SiC (silicon carbide) (space group F-43m, No. 216), intrinsic stacking fault (ISF) on (111) by r2SCAN → expansion normal to the fault plane 0.017 angstrom, change in electron potential energy across the fault in the direction of the cation face 0.250 eV